Computed values

| Crystal | Space group | Theory | Result |
|---|---|---|---|
| HgCdI4 | P-4m2 | r2SCAN+rVV10 | electron mass (in the ab plane) 0.27 m_e; electron mass (along c) 0.34 m_e |
| PtGeSe4 | C2/m, no. 12 | r2SCAN+rVV10 | field gradient Vzz (Ge) -2.87 ×10²¹ V/m²; field gradient's asymmetry (Ge) 0.48; quadrupole coupling size (Ge) 13.6 MHz; highest NQR line (Ge) 2.22 MHz |
| InTe2 | C2/m, no. 12 | r2SCAN+rVV10 | interband onset 0.45 eV; sunlight absorbed by an opaque piece 57 %; daylight through a 10 nm film 27 %; width of hyperbolic range 0.00 eV; mean interband ε2 from 800 to 2500 nm 9.1 |
| LaMgPd | Pmma, no. 51 | r2SCAN | width of hyperbolic range 0.00 eV; mean interband ε2 from 800 to 2500 nm 42 |
| Ag5Sb | Amm2 | r2SCAN | permittivity at 633 nm (ε1) -16; permittivity at 633 nm (ε2) 16 |
| ZrRuIn5 | P4/mmm, no. 123 | r2SCAN | volume 21.6 Å³ per atom |
| Ag7In2Sn2 | C2/m, no. 12 | r2SCAN | reflectance (450 nm) 73 %; reflectance (550 nm) 73 %; reflectance (633 nm) 75 %; reflectance (650 nm) 75 % |
| MgNi4Sn | F-43m, no. 216 | r2SCAN | nearest neighbours (Ni–Ni) 2.40 Å; nearest neighbours (Mg–Ni) 2.82 Å; nearest neighbours (Ni–Sn) 2.82 Å |
| Ga3Al13 | Amm2, no. 38 | r2SCAN | mean Bader basin volume (Ga) 19.6 Å³; mean Bader basin volume (Al) 15.3 Å³ |
| LiBi2PtO6 | P2_1/c, no. 14 | r2SCAN | quadrupole coupling size (Bi) 84.2 MHz; highest NQR line (Bi) 13.2 MHz |
| ScAu7Zn5 | Imm2, no. 44 | r2SCAN | states at the Fermi level 0.36 per eV per atom |
| GdTa6Cl18 | R-3, no. 148 | r2SCAN+rVV10 | magnetisation 0.15 T |
| C5H3BrOS | P21/c | r2SCAN+rVV10 | quadrupole coupling size (S) 26.4 MHz; highest NQR line (S) 13.7 MHz; field gradient Vzz (Br) 77.3 ×10²¹ V/m²; field gradient's asymmetry (Br) 0.05; quadrupole coupling size (Br) 577 MHz; highest NQR line (Br) 289 MHz |
| LaCeNiSe4 | P2_1/m, no. 11 | r2SCAN | states at the Fermi level 0.47 per eV per atom |
| NiRhCu6 | Amm2, no. 38 | r2SCAN | permittivity at 633 nm (ε1) -13; permittivity at 633 nm (ε2) 21 |
| BaCa2S3 | P-3m1, no. 164 | r2SCAN+rVV10 | nearest neighbours (Ca–S) 2.88 Å; nearest neighbours (Ba–S) 3.12 Å |
| Ta5As4 | I4/m | r2SCAN | absorption of a small sphere in water (400 to 700 nm) 14 μm²/μm³; absorption of a small sphere in water (700 to 1350 nm) 5.0 μm²/μm³ |
| NaLiCu2F8 | I422 | r2SCAN + spin-orbit coupling | valence spin splitting 0.00 meV; conduction spin splitting 0.00 meV |
| Y2AgGa8 | P4/mmm | r2SCAN | volume 19.2 Å³ per atom |
| Hf3Po2 | I4/mmm | r2SCAN+rVV10 | field gradient Vzz (Po) 25.2 ×10²¹ V/m²; field gradient's asymmetry (Po) 0.00 |
| Rb2CaTa2O7 | I4/mmm, no. 139 | HSE06 | calculated least direct gap 4.17 eV; calculated band gap with spin-orbit coupling 3.58 eV; calculated least direct gap with spin-orbit coupling 4.08 eV |
| NpB2O6 | C2, no. 5 | HSE06 | sizes of the largest moments within atomic spheres (Np) 0.79 μB |
| ScMg4Zn5 | P4/mmm, no. 123 | r2SCAN | states at the Fermi level per eV per atom of its element (Sc 3d) 1.08; states at the Fermi level per eV per atom of its element (Zn 3d) 0.006 |
| Y3Mg3RhCuAl | P-6 | r2SCAN | elastic constant (C11) 89.3 GPa; elastic constant (C12) 40.6 GPa; elastic constant (C13) 58.8 GPa; elastic constant (C33) 91.9 GPa; elastic constant (C44) 45.2 GPa |
| elpasolite Rb2NaBiF6 | - | r2SCAN | shear modulus 19.3 GPa; Young's modulus 49.8 GPa; Poisson ratio 0.29; density 4.74 g/cm³; hydrostatic bulk modulus 39.1 GPa; universal anisotropy index 0.72 |
| Y3Mg8 | R-3m, no. 166 | r2SCAN | electrons per atom (filled shells, Y 4d) 2.9; band centre from the Fermi level (filled shells, Y 4d) -1.27 eV |
| Fe2CoNiN | P4/mmm, no. 123 | r2SCAN | field gradient Vzz (Fe) -5.09 ×10²¹ V/m²; field gradient's asymmetry (Fe) 0.53; field gradient Vzz (Co) 0.67 ×10²¹ V/m²; field gradient's asymmetry (Co) 0.00; quadrupole coupling size (Co) 6.81 MHz; highest NQR line (Co) 1.46 MHz |
| KMnNpO6 | P312, no. 149 | HSE06 | calculated band gap 2.90 eV |
| CeNi5 | P6/mmm | r2SCAN | states at the Fermi level 0.83 per eV per atom |
| Li2TlCrF8 | Cmmm | r2SCAN+U | calculated band gap 1.93 eV |
| K3MoH8 | I-42m, no. 121 | r2SCAN | mean electron mass 4.40 electron masses |
| Pd9Ge2Bi | P4/mmm, no. 123 | r2SCAN | states at Fermi level with spin-orbit coupling 0.30 per eV per atom |